amorphous InGaZnO4 (a-InGaZnO4), Zn atom (bonded to 4 O; 2.89 Å from the defect) at an O vacancy holding one H (charge -1; as H on metal; the missing O was bonded to 1 Ga and 2 Zn; nearest metals Zn at 1.9 Å, Ga at 2.0 Å, Zn at 2.1 Å, Ga at 2.6 Å and Zn at 2.9 Å) by HSE06 on r2SCAN geometries (remark: such values missed their lab check; a learned potential made the glass; metals trap two of the electrons, and in HSE06 such forms are almost never as stable as charge +1; includes a lasting rearrangement of the glass) -> quadrupole coupling C_Q of ⁶⁷Zn -13.1 MHz